DFT results

According to OFR2, trigonal TiZrSe₂Te₂ (P3m1, trigonal) (remark: doubtful: it includes the strain energy of another functional's geometry) has a heat of formation of -1.10 eV per atom.